Calculated properties

Calculations on ZnFe₂Hf₂ (Immm) with SevenNet-l3i5 (machine-learned potential) yield a heat of formation of -0.3 eV per atom. Calculations on SnPd₅ (C2/m) with DFT (r2SCAN) yield a density of states within about 0.2 eV of the Fermi energy of 0.543 states/eV per atom. With PET-MAD-S 1.6 (machine-learned potential), we obtain for In8Al2P8BiSb (Pm) a heat of formation of -0.3 eV per atom. Calculations on WZr₂Hf₃N₆ (P3m1) with hybrid DFT (HSE06) yield a theoretical energy band gap of 0.0 eV. Calculations on ZrCu4Ga (F-43m) with hybrid DFT (HSE06) (remark: without LO-TO splitting) yield a highest Γ-point phonon frequency of 324 cm⁻¹. Calculations on 6H-SiC (P63mc) with DFT (r2SCAN) yield a hole effective mass (harmonic mean over directions) of 0.600 m_0 and a median ħω of optical transitions of 8.018 eV. In the lab, it shows a hole mass of 1 m_e (6H, single overall value). Calculations on MgSn2Se3 (C2/m) (C2/m order) with vdW-DF-cx (remark: doubtful: it includes the strain energy of another functional's geometry) yield a heat of formation of -0.8 eV per atom. Calculations on SbOBr (P4/nmm) with HSE06+D3 yield a length of lattice vector a of 3.775 angstrom, a c-axis length of 8.523 angstrom, a volumetric mass density of 5.950 g cm⁻³ and an average nearest-neighbor distance of 2.525 angstrom. With WC, we obtain for ZnScInO₄ (R3m) (+2% biaxial strain parallel to (0001)) a hole effective mass (harmonic mean over directions) of 0.665 m_0, a strain-induced change in total energy of 8.918 meV atom⁻¹ and a direction-averaged in-plane stress σip (positive for tension) of 5.543 GPa. Calculations on Zn₂Ag₅Hg (I4/mmm) with DFT (r2SCAN) yield a volumetric mass density of 10.53 g cm⁻³, an average nearest-neighbor distance of 2.816 angstrom, a length of lattice vector a of 6.602 angstrom, a c-axis length of 6.298 angstrom and a ⟨dNN⟩ (Hg site, 14-fold coordination) of 3.002 angstrom. Calculations on AgK₂ (P6/mmm) with hybrid DFT (HSE06) yield a theoretical energy band gap of 0.0 eV. Calculations on CuCoRuTi₃ (I4/mmm) (-0.75% biaxial strain parallel to (001)) with PET-OMat-S (machine-learned potential) yield a cell volume per atom of 14 A^3/atom.